First-principles data

Compound	Space group	Functional	Zero-frequency permittivity ε(0) used in polaron modelling
K3TaTe2Se2	Fmm2, #42	r²SCAN+rVV10	7.5
MgB2C2	Pnnm, #58	r2SCAN meta-GGA	12.0
hexagonal InGaO3	-	r2SCAN meta-GGA	11.8